Y-Cd-Tl compound Y$_{6}$CdTl$_{5}$ (space group Cmmm); Meep, on r2SCAN; wire grid's extinction ratio at 365 nm: 21.7 dB; wire grid's transmittance at 365 nm: 65 %
NaY2Te3 (space group Immm); Meep, on r2SCAN+rVV10; wire grid's extinction ratio at 365 nm: 18.1 dB; wire grid's transmittance at 365 nm: 72 %
ScTi2N (space group R-3m); Meep, on r2SCAN; wire grid's extinction ratio at 365 nm: 27.2 dB; wire grid's transmittance at 365 nm: 66 %
alpha-MnMoO4-type CrVO4 (space group C2/m); Meep, on r2SCAN with the gap of HSE06; wire grid's extinction ratio at 365 nm: 0.5 dB; wire grid's transmittance at 365 nm: 96 %